Co4 Mo1 Ta1 in C2/m, neutral Co_{Mo}, 36-atom cell, from the pure elements
functional: PET-OMat-S (machine-learned potential)
formation energy: 0.62 eV

Co3 Ir2 Pt1 in P4/mmm
functional: PBEsol
lattice constant a: 2.630 Å
c: 10.74 Å
D_calc: 16.90 g/cm^3
average nearest-neighbor distance: 2.568 Å
average distance between Co and its 12 nearest neighbours: 2.598 Å

α-Co in P6₃/mmc, Li_{Co}, 1 in 36
functional: SevenNet-l3i5 (machine-learned potential)
substitution energy E_sub: -0.14 eV

Ge3Zr2TiO9 in P3, Ga substituting for Ge (site 2 of 3), 1 in 9
functional: HISS
calculated largest Eg near the Fermi energy: 2.578 eV
calculated E_gap (HOMO-LUMO): 2.578 eV
total magnetization of the cell: 1 μB
highest spin magnetic moment among all atomic sites: 0.228 μB